Computed values

optB88-vdW//rev-vdW-DF2 gives the dissociation of adsorbed SiF(CH3)2 into adsorbed Si(CH3)2 and F on Mo(110) (remark: the same calculation in rev-vdW-DF2 missed its lab check) an activation energy from the adsorbed reactant of 0.51 eV.
r2SCAN+rVV10//rev-vdW-DF2 gives the reaction AlH(iPr-amd)* → Al(iPr-amd)* + H* on Al-terminated θ-CuAl2(001) (iPr-amd: N,N'-diisopropylacetamidinate) (remark: the same calculation in rev-vdW-DF2 missed its lab check) an activation energy from the adsorbed reactant of 0.59 eV.
rev-vdW-DF2 gives the elementary step CH2C* → CH2* + C* on RuAl(100) with Al termination (remark: this method missed its lab check) an activation energy from the adsorbed reactant of 1.67 eV.
optB88-vdW//rev-vdW-DF2 gives the surface reaction SiCl(ads) → Cl(ads) + Si(ads) on Rh(211) (remark: the same calculation in rev-vdW-DF2 missed its lab check) an activation energy from the adsorbed reactant of 0.50 eV.
optB88-vdW//rev-vdW-DF2 gives the elementary step CH3C* → CH3* + C* on Mo5Si3(110) with Si termination (remark: the same calculation in rev-vdW-DF2 missed its lab check) an activation energy from the adsorbed reactant of 2.33 eV.
rev-vdW-DF2 predicts that the reaction CH3CC* → CH2CC* + H* on Al/Co-terminated CoAl(110) (remark: this method missed its lab check) has an activation energy from the adsorbed reactant of 0.99 eV.
optB88-vdW//rev-vdW-DF2 gives CHNH* → CH* + NH* on Al/Sc-terminated Al3Sc(111) (remark: the same calculation in rev-vdW-DF2 missed its lab check) an activation energy from the adsorbed reactant of 0.68 eV.
RPBE//rev-vdW-DF2 predicts that the reaction AlH2Cl* → AlH2* + Cl* on Ru(0001) (remark: the saddle is mainly another motion than the bond's breaking) has an activation energy from the adsorbed reactant of 0.91 eV and a TS energy vs. gas-phase reactant of -2.03 eV.
RPBE//rev-vdW-DF2 predicts that the dissociation of adsorbed BHCl into adsorbed BCl and H on Ir(111) (remark: the saddle is mainly another motion than the bond's breaking) has an activation energy from the adsorbed reactant of 0.13 eV.
rev-vdW-DF2 gives the reaction SiClF* → SiCl* + F* on Si-terminated tetragonal MoSi2(112) (remark: this method missed its lab check; the saddle has no imaginary mode on a rigid slab; the surface itself rearranges) an activation energy from the adsorbed reactant of 0.68 eV.
rev-vdW-DF2 predicts that the dissociation of SiClN(C(CH3)(NCH3))(CH3)* into Me-amd* and SiCl* on the Si-terminated (011) surface of MnP-type RhSi (axes b < a < c) (Me-amd: N,N'-dimethylacetamidinate) (remark: this method missed its lab check) has an activation energy from the adsorbed reactant of 0.68 eV.
r2SCAN+rVV10//rev-vdW-DF2 gives loss of the F ligand from Al(N(CH3)2)F* to form Al(N(CH3)2)* and F* on Al-terminated gamma-TiAl(110) (remark: the same calculation in rev-vdW-DF2 missed its lab check; the slab's lower magnetic state isn't used) an activation energy from the adsorbed reactant of 1.06 eV.
RPBE//rev-vdW-DF2 gives the elementary step *Al(N(CH3)2)2Br → *Al(N(CH3)2)2 + *Br over the Al-terminated Al3Ta (110) facet an activation energy from the adsorbed reactant of 0.40 eV and a TS energy vs. gas-phase reactant of -1.16 eV.
r2SCAN+rVV10//rev-vdW-DF2 predicts that the decomposition of adsorbed Ta((CH3)3CNH2)(NH) to adsorbed Ta(NH) and (CH3)3CNH2 on the nitrogen-terminated (10-11) surface of ε-TaN (remark: the same calculation in rev-vdW-DF2 missed its lab check; the barrier may be far too high, as the path may not begin at the reactant's lowest pose) has an activation energy from the adsorbed reactant of 1.54 eV.
optB88-vdW//rev-vdW-DF2 predicts that the reaction MoNF2* → MoNF* + F* on Mo/N-terminated β-Mo2N(001) (remark: the same calculation in rev-vdW-DF2 missed its lab check) has an activation energy from the adsorbed reactant of 0.62 eV.
rev-vdW-DF2 gives the elementary step SiHBr* + * → SiH* + Br* on C54-TiSi2(111) with Si termination (remark: this method missed its lab check) an activation energy from the adsorbed reactant of 0.50 eV.
optB88-vdW//rev-vdW-DF2 predicts that scission of SiF3I* into SiF2I* and F* on the (011) face of PtSi terminated by Si (axes b < a < c) (remark: the same calculation in rev-vdW-DF2 missed its lab check; further bonds break past the saddle) has an activation energy from the adsorbed reactant of 0.83 eV and a TS energy vs. gas-phase reactant of 0.38 eV.
r2SCAN+rVV10//rev-vdW-DF2 predicts that the reaction CH3CH* → CH3C* + H* on Si-terminated ZrSi2(021) (axes c < a < b) (remark: the same calculation in rev-vdW-DF2 missed its lab check) has an activation energy from the adsorbed reactant of 0.84 eV.
r2SCAN+rVV10//rev-vdW-DF2 gives the reaction TiBr* → Ti* + Br* on Si-terminated TiSi(210) (axes b < c < a) (remark: the same calculation in rev-vdW-DF2 missed its lab check) an activation energy from the adsorbed reactant of 1.20 eV.
RPBE//rev-vdW-DF2 predicts that the dissociation of adsorbed NHN into adsorbed NH and N on W(110) has an activation energy from the adsorbed reactant of 0.18 eV.
optB88-vdW//rev-vdW-DF2 gives CH3N(ads) → CH3(ads) + N(ads) on Al-terminated Al3Ti(110) (remark: the same calculation in rev-vdW-DF2 missed its lab check) an activation energy from the adsorbed reactant of 1.78 eV.
RPBE//rev-vdW-DF2 predicts that the reaction SiBrI* → SiI* + Br* on Si-terminated Mo3Si(110) has an activation energy from the adsorbed reactant of 0.35 eV.
r2SCAN+rVV10//rev-vdW-DF2 gives Rh(PF3)(a) → Rh(a) + PF3(a) on the RhAl(110) surface terminated by both Al and Rh (remark: the same calculation in rev-vdW-DF2 missed its lab check) an activation energy from the adsorbed reactant of 0.97 eV.
r2SCAN+rVV10//rev-vdW-DF2 predicts that Ti(NH2)F3* → Ti(NH2)F2* + F* on N/Ti-terminated TiN(100) (remark: the same calculation in rev-vdW-DF2 missed its lab check) has an activation energy from the adsorbed reactant of 2.06 eV.
RPBE//rev-vdW-DF2 predicts that the reaction Al(C2H5)2(EtCp)* → Al(C2H5)2* + (EtCp)* on Al/Ir-terminated IrAl(110) has an activation energy from the adsorbed reactant of 0.67 eV and a TS energy vs. gas-phase reactant of -0.28 eV.
rev-vdW-DF2 gives the surface reaction CH3C(C)CH_ads → CH3CC_ads + CH_ads over Ni(111) (remark: this method missed its lab check) an activation energy from the adsorbed reactant of 0.97 eV.
r2SCAN+rVV10//rev-vdW-DF2 predicts that the reaction CH3C(N)NC(CH2)CH2* → CH2C(CH2)N* + CH3CN* on Cu(111) (remark: the same calculation in rev-vdW-DF2 missed its lab check) has an activation energy from the adsorbed reactant of 1.25 eV.
r2SCAN+rVV10//rev-vdW-DF2 predicts that the surface reaction SiHI2_ads → SiI2_ads + H_ads on NiSi(010) terminated by both Ni and Si atoms (axis convention b < a < c) (remark: the same calculation in rev-vdW-DF2 missed its lab check; a bond is so stretched that an adsorbate may be little more than its pieces; the barrier may be far too high, as the path may not begin at the reactant's lowest pose) has an activation energy from the adsorbed reactant of 0.25 eV.
optB88-vdW//rev-vdW-DF2 predicts that the cyclo[C(CH2CH3)(SiI2)CHCHCHCH](a) → cyclo[C(CH2CH3)(SiI)CHCHCHCH](a) + I(a) step on a CoSi2(111) slab with Si termination (remark: the same calculation in rev-vdW-DF2 missed its lab check; the saddle has no imaginary mode on a rigid slab) has an activation energy from the adsorbed reactant of 0.00 eV.
r2SCAN+rVV10//rev-vdW-DF2 predicts that the reaction SiCH3* → CH3* + Si* on Si-terminated NiSi2(111) (remark: the same calculation in rev-vdW-DF2 missed its lab check) has an activation energy from the adsorbed reactant of 1.12 eV.